Computed values

ωB97M-V/SMD//B3LYP-D4 run on H3PO4-assisted hydrolysis of the Si–N bond in the silicon nitride cluster model Si(NHSiH3)2F-NHSiH3 in aqueous solution, 1 M etchant, 3 more waters treated explicitly, associative channel (remark: this method missed its lab check) finished: Gibbs energy of the seventh transition state relative to the separated reactants (H transfer, 25 °C) = 15.8 kJ/mol, Gibbs free energy change ΔG from the free reactants to the 7th intermediate (adduct) at 25 °C = 12.8 kJ/mol, Gibbs energy of the eighth transition state relative to the separated reactants (Si-N breaks, 25 °C) = 24.4 kJ/mol, relative Gibbs energy of the post-reaction complex (25 °C, separated reactants as zero) = -24.5 kJ/mol
ωB97M-V/C-PCM//B3LYP-D4 run on wet-chemical oxidation of the Ge-Ge bond in a GeF3-GeH3 cluster representing germanium by aqueous HO2⁻, extra explicit H2O: 3, etchant: 1 mol/L, reaction type: multistep oxidation (remark: this method missed its lab check; probably too high, as this functional overestimates saddles with a long O-O bond) finished: Gibbs energy of the seventh transition state relative to the separated reactants (Ge-O forms, O-O breaks and H transfer, 25 °C) = 0.1 kJ/mol
LC-ωPBE-D3(BJ)/SMD//B3LYP-D4 run on H3O⁺-assisted hydrolysis of Si(NH2)3–N(CH3)SiH3 (a cluster mimicking SiCN) at the Si–N bond in water, 1 M etchant, 3 more waters treated explicitly, associative channel (remark: this method missed its lab check) finished: Gibbs energy of the seventh transition state relative to the separated reactants (Si-N breaks, 25 °C) = -56.1 kJ/mol, relative Gibbs energy of the post-reaction complex (25 °C, separated reactants as zero) = -144.5 kJ/mol
ωB97M-V/C-PCM//B3LYP-D4 run on the aqueous cleavage of the Si-N bond of Si(NH2)2(OH)-NHSiH3 (a cluster model of silicon nitride) by acetic acid, 3 further explicit waters, etchant at 1 mol/L, associative path (remark: this method missed its lab check) finished: Gibbs energy of the seventh transition state relative to the separated reactants (Si-N breaks, 25 °C) = 25.4 kJ/mol, relative Gibbs energy of the post-reaction complex (25 °C, separated reactants as zero) = -34.1 kJ/mol
ωB97M-V/SMD//B3LYP-D4 run on Si–N bond cleavage by H2O, aided by H2PO4⁻(aq), in the Si(NH2)3-NH2 cluster model of silicon nitride, 1 M etchant, 3 more waters treated explicitly, associative channel (remark: this method missed its lab check) finished: Gibbs energy of the seventh transition state relative to the separated reactants (Si-N breaks, 25 °C) = -17.5 kJ/mol, relative Gibbs energy of the post-reaction complex (25 °C, separated reactants as zero) = -78.1 kJ/mol
r2SCAN-D4/SMD//B3LYP-D4 run on the aqueous cleavage of the Si-N bond of Si(NHSiH3)F2-NHSiH3 (a cluster model of silicon nitride) by water (helped by H3PO4), 3 further explicit waters, etchant at 1 mol/L, associative path (remark: this method missed its lab check) finished: Gibbs energy of the seventh transition state relative to the separated reactants (H transfer, 25 °C) = 13.6 kJ/mol, Gibbs free energy change ΔG from the free reactants to the 7th intermediate (adduct) at 25 °C = -4.4 kJ/mol, Gibbs energy of the eighth transition state relative to the separated reactants (Si-N breaks, 25 °C) = 20.3 kJ/mol, relative Gibbs energy of the post-reaction complex (25 °C, separated reactants as zero) = -43.3 kJ/mol